{"formula": "HexSH adsorbed on amorphous SiO2 with 4.1 F per nm²", "case": "undissociated, 0.69 molecules/nm²", "xc": "ωB97M-V//r2SCAN+rVV10", "remark": "not checked against measurements; one small patch, and a learned potential made the glass; the surface is metastable, as it has a lower form", "E_slab+ads − E_slab − E_ads,free [eV]": -0.71}
{"formula": "H₂O adsorbate on the clean (0001) surface of rhenium", "case": "undissociated, 0.95 molecules/nm²", "xc": "vdW-DF2", "remark": "the same calculation in r2SCAN+rVV10 missed its lab check", "E_slab+ads − E_slab − E_ads,free [eV]": -0.41}
{"formula": "SiCl₂I₂ on Co/Si-terminated CoSi(100)", "xc": "rev-vdW-DF2", "remark": "this method missed its lab check; an adsorbed state has a lower form, perhaps behind a barrier", "chemisorption or physisorption energy (negative if bound) [eV]": -1.45, "E_form using HCl, SiH₄, HI and H₂ gases as references [eV]": -4.32}
{"formula": "adsorbed SiCl₄ on the Si₀.₅Ge₀.₅(100)-2×1 surface with singly H-terminated dimers (one H per dimer atom)", "case": "undissociated, 0.82 molecules/nm²", "xc": "RPA@PBEsol//r2SCAN+rVV10", "remark": "not checked against measurements; one random arrangement of the alloy", "E_slab+ads − E_slab − E_ads,free [eV]": -0.28}